{"compound": "InP", "system": "Sc on the In site (Sc_{In})", "method": "r2SCAN+rVV10", "r_min(Sc–P), charge state q = 0 [Å]": 2.55, "off-centre displacement of the Sc atom at charge 0 [Å]": 0.09}